silicon (Fd-3m, #227), Si-site Au at a full 60° dislocation, Burgers vector 1/2⟨110⟩, line along ⟨110⟩, glide plane (111), core structure: glide set, with a 5/7 ring and its core atoms paired along the line, one defect per 15.4 Å of line | DFT-r2SCAN | Au nearest-neighbour distance at the dislocation core (q = 0) 2.39 Å | Löwdin atomic charge of Au at the dislocation core (defect charge state 0) 0.68 e | Hirshfeld μ(Au), core site, charge state 0 0.14 μ_B | distance from the dislocation core center to the most stable site, q = 0 2.7 Å | excess Voronoi volume, in the undecorated dislocation core, of the lowest-energy site for defect charge 0 -0.3 %